DFT results

formula, system, theory, remark, energy with respect to surface-adsorbed N [eV]
N occupying an interstitial site under the Si-terminated (011) surface of MnP-structure RhSi, "axes b < a < c, the most weakly bound atom of an adsorbed layer of 5.1 N atoms/nm² (4 per cell), with the others left on the surface, most stable site up to 2.15 Å deep", BEEF-vdW on rescaled rev-vdW-DF2 geometries, "the same calculation in rev-vdW-DF2 missed its lab check on pure metals; reference state: metastable, as a structure with another adatom moved lies lower", 0.58
atomic nitrogen incorporated interstitially just below the Al-terminated (110) facet of Al3Ti, "the most weakly bound atom of an adsorbed layer of 5.7 N atoms/nm² (4 per cell), with the others left on the surface, most stable site up to 2.15 Å deep", r2SCAN+rVV10 on rescaled rev-vdW-DF2 geometries, the same calculation in rev-vdW-DF2 missed its lab check on pure metals, 0.13
N occupying a subsurface interstitial site under ferromagnetic Co(0001), "the most weakly bound atom of an adsorbed layer of 10.5 N atoms/nm² (5 per cell), with the others left on the surface, most stable site 2.15 to 4.3 Å deep", RPBE on rescaled rev-vdW-DF2 geometries, the same calculation in rev-vdW-DF2 missed its lab check on pure metals, -0.01
atomic nitrogen incorporated interstitially just below the Si-terminated (10-12) facet of TaSi2, "the most weakly bound atom of an adsorbed layer of 4.9 N atoms/nm² (5 per cell), with the others left on the surface, most stable site 2.15 to 4.3 Å deep", RPBE on rescaled rev-vdW-DF2 geometries, the same calculation in rev-vdW-DF2 missed its lab check on pure metals, 1.88
N at a subsurface interstitial site of the Si/Ti-terminated Ti5Si3(0001) surface, "the most weakly bound atom of an adsorbed layer of 10.4 N atoms/nm² (5 per cell), with the others left on the surface, most stable site 2.15 to 4.3 Å deep", RPBE on rescaled rev-vdW-DF2 geometries, "the same calculation in rev-vdW-DF2 missed its lab check on pure metals; metastable, as a structure with one of the layer's atoms under the surface lies lower; reference state: metastable, as a structure with one of the layer's atoms under the surface lies lower", -2.93